First-principles data

We ran RPA@r2SCAN on B2AsP [Cm] and found that its alloy formation enthalpy from the P63mc parent compounds BP and BAs is 19.35 meV/atom.